Computed values

ZnAuYLa (space group #216) was studied in r²SCAN, where its lattice parameter along the a axis equals 7.359 Å.
The (100) facet of Co₂RhIr (space group #119) (3.6 Å slab) was studied in PBEsol, where its work function φ equals 5.05 eV.
A (101̄0) thin film of Ga₂Cu₃Pd₄ (thickness t ≈ 7 Å (ordered-cell indices), Ag substitution at the outermost Cu sites) was studied in HSE06, where its electronic DOS in a window of about ±0.2 eV centered on the Fermi energy equals 0.301 states/eV per atom.
W substituting for Ti (next to 1 Pd and 13 Ti) in Ti4Pd (space group I4/mmm) (1 in 20) was studied in HSE03, where its electronic DOS in a window of about ±0.4 eV centered on the Fermi energy equals 0.811 states/eV per atom.
Within rev-vdW-DF2, the (10-10) surface of VCu2 (space group P6/mmm) (7.2 Å film) (remark: doubtful: it includes the strain energy of another functional's geometry) is found to have a surface energy per unit area of 2.49 J/m².
Within r²SCAN, ZnPdPtSc (space group #119) is found to have an electronic DOS in a window of about ±0.2 eV centered on the Fermi energy of 0.345 states/eV per atom and an average electron speed at the Fermi level of 6.270 10⁵ m/s.
Within HSE03, a Hf-on-Sr substitution (13-fold site) in In₂Sr₄N (space group #141) (1/16 substitution) is found to have an electronic DOS in a window of about ±0.4 eV centered on the Fermi energy of 0.292 states/eV per atom.
A neutral S vacancy in Pd5S2 (space group P-1) (28-atom cell) was studied in r²SCAN, where its average displacement of first-nearest-neighbor atoms away from the defect site equals -0.068 Å and its largest displacement magnitude among host-lattice atoms equals 0.315 Å.
Within HSE06, the (110) surface of SrCaAg (space group C2/m) (12.1 Å film) is found to have a computed band gap Eg of 0.00 eV.
Zn substituting for Mg (site 1 of 3) in Ca6Mg5Al (space group C2/m) (1 in 10) was studied in PBEsol, where its ΔE_sub equals -0.14 eV.
AlGa₃Cu₄O₈ (space group #164) was studied in optPBE-vdW, where its ΔEf equals -1.69 eV/atom.
InZr₄C₂Se (space group #187) was studied in r2SCAN+SOC, where its electronic DOS in a window of about ±0.4 eV centered on the Fermi energy equals 0.234 states/eV per atom.
The (110) facet of In₄Ni₃ (space group #12) (3.9 Å slab) was studied in HSE06, where its computed band gap Eg equals 0.00 eV.
Within r²SCAN, the (0001) facet of NiGeO₃ (space group #148) (13.6 Å slab) is found to have a net magnetization of 0.40 μ_B/atom.
Within PBEsol, the (100) facet of BiMnS₂Br (space group #12) (12.5 Å slab) (remark: not the ground state) is found to have a work function φ of 3.87 eV.
Ga₄InP₃NSb (space group #8) was studied in PBEsol, where its atomic volume equals 20.4 Å^3/atom.
Within GAM, a neutral Pd monovacancy in PdPt₄FeP (space group #123) (simulation box of 28 atoms) (remark: not the ground state) is found to have an electronic DOS in a window of about ±0.4 eV centered on the Fermi energy of 0.656 states/eV per atom, a spin polarisation of the electronic states near the Fermi level of -55.87 %, a net spin magnetisation per cell of 18.08 Bohr magnetons and a maximum site-projected spin moment of 3.519 Bohr magnetons.
Zn₅NbHf₄ (space group #123) was studied in optB88-vdW (remark: doubtful: it includes the strain energy of another functional's geometry), where its ΔEf equals -0.13 eV/atom.
A Ga-on-Al substitution in rhombohedral perovskite AlLaO₃ (1/8 substitution) was studied in r²SCAN, where its lattice parameter along the a axis equals 5.390 Å, its c-axis lattice parameter equals 13.14 Å, its mean distance between the dopant and its 6 nearest neighbours equals 1.956 Å and its relative change in mean atomic volume equals 1.048 %.
The (110) facet of CuLa₃ (space group #123) (12.8 Å slab) was studied in r2SCAN+SOC, where its electronic DOS in a window of about ±0.2 eV centered on the Fermi energy equals 1.334 states/eV per atom.
NiRhBa₂ (space group #160) was studied in PBEsol, where its electronic DOS in a window of about ±0.2 eV centered on the Fermi energy equals 0.610 states/eV per atom, its average electron speed at the Fermi level equals 2.591 10⁵ m/s, its spin polarisation of the electronic states near the Fermi level equals 7.40 % and its maximum site-projected spin moment equals 0.052 Bohr magnetons.
A neutral Mo antisite on the Ga site in GaMnMoC (space group #186) (simulation box of 32 atoms) was studied in PBEsol, where its electronic DOS in a window of about ±0.4 eV centered on the Fermi energy equals 0.615 states/eV per atom, its spin polarisation of the electronic states near the Fermi level equals -16.51 %, its net spin magnetisation per cell equals 12.7 Bohr magnetons and its maximum site-projected spin moment equals 1.735 Bohr magnetons.
Within SOGGA, a sheet of Hf2ZrTiSe8 (space group P2) (2 layers) (remark: doubtful: the gap is so narrow that the bands may be crossed or inverted) is found to have a computed band gap Eg of 0.09 eV.
A Ge-on-Sb substitution (8-fold site) in AlCs₆Sb₃ (space group #11) (1/12 substitution) was studied in HSE06, where its computed largest spacing between adjacent energy levels near the Fermi level equals 1.050 eV, its computed gap between the highest occupied and lowest unoccupied levels equals 1.050 eV, its net spin magnetisation per cell equals 1 Bohr magnetons and its maximum site-projected spin moment equals 0.270 Bohr magnetons.
Within PBEsol, a Hf-on-Lu substitution in Au₃Lu₃Sb₄ (space group #220) (1/12 substitution) is found to have a computed largest spacing between adjacent energy levels near the Fermi level of 0.521 eV and a computed gap between the highest occupied and lowest unoccupied levels of 0.000 eV.
Mg8Pt2Ni (space group C2/m) was studied in r²SCAN, where its atomic volume equals 18.0 Å^3/atom.
Within LDA, Ir substituting for Sn in Sr2SnO4 (space group P42/ncm) (1 in 4) is found to have a net spin magnetisation per cell of 0.999 Bohr magnetons and a maximum site-projected spin moment of 0.558 Bohr magnetons.
Ag₃Rb₂CsAs₂ (space group #166) was studied in r²SCAN, where its atomic volume equals 30.9 Å^3/atom.
A neutral Ge monovacancy (site 3 of 3) in PdPt₃Ba₂Ge₄ (space group #115) (30-atom supercell, referenced to the pure elements) was studied in r²SCAN, where its formation energy E_f equals 1.14 eV.
Within HISS, a neutral Sc antisite on the Pd site in Pd₂TiSc (space group #123) (simulation box of 32 atoms) is found to have an electronic DOS in a window of about ±0.4 eV centered on the Fermi energy of 0.650 states/eV per atom.
The (010) facet of AlPd₂Sr (space group #59) (6.9 Å slab) was studied in HSE06 (remark: doubtful), where its electronic DOS in a window of about ±0.2 eV centered on the Fermi energy equals 0.266 states/eV per atom.
The (100) facet of In₂SrI₄ (space group #12) (12.2 Å slab) was studied in r2SCAN-L (remark: doubtful: it includes the strain energy of another functional's geometry), where its surface energy per unit area equals 0.05 J/m².